[GGA-PBEsol] ZrIr2Zn in P4/mmm, (110)-plane biaxial strain: -1.5%: cell volume per atom = 15.0 Å³ per atom